| compound | space group | system | functional | electron affinity [eV] |
|---|---|---|---|---|
| (100) Hg₂CdSe₂Te surface | Cmc2₁, #36 | 13.2 Å thin film | r2SCAN+D3(BJ)-ATM | 4.56 |
| (100) AgScSe₂ surface | P2₁2₁2₁, #19 | 4.0 Å thin film | r2SCAN meta-GGA | 3.95 |
| CsPdBr3 | C2/c | (110) surface, 6.3 Å film | HSE06 hybrid DFT | 3.56 |
| (100) ordered Hg₀.₇₅Zn₀.₂₅Se surface | I4̄2m, #121 | 12.0 Å thin film | DFT-LDA | 5.42 |
| Cd2ZnTe3 | Cc | (010) surface, 6.7 Å film | r2SCAN meta-GGA | 3.53 |
| InScS₃ | P2₁/m, #11 | 2D sheet, number of layers: 2 | HSE06+D3 | 4.11 |
| Hg3Zn2Te5 | R3m | (11-20) surface, 9.0 Å film | r2SCAN meta-GGA | 3.98 |
| (101̄1) Mg₂CaP₂O₈ surface | P3̄, #147 | 7.7 Å thin film | HSE06 hybrid DFT | 1.62 |